[r²SCAN+U] Ti3GeO8 (P-4m2): B_0 = 200 GPa
[r²SCAN+rVV10] MgAlSbTe (Pca21): mass density = 3.99 g/cm³, E_compound − E_competing phases = 52 meV atom⁻¹, crystal binding energy relative to isolated atoms = 3.30 eV per atom